Computed values

stishovite (SiO2) (P42/mnm), (100) surface, 8.4 Å film; HSE06; electron affinity (EA) 3.2 eV; vs experimental value: SiO2 (amorphous): electron affinity = 0.9 eV (300 K, approximate)